| compound | space group | case | method | adsorption energy of NH3 on a metal or metalloid ion [eV] |
|---|---|---|---|---|
| BaV6O11 | Cmcm | (110) surface | r²SCAN+U | -1.37 |